Ta6Co16Ge7 (Fm-3m): theory against experiment

Lattice constant a
- measured: 11.42 Å (Mg6Cu16Si7 type)
- calculated, PBE: 11.36 Å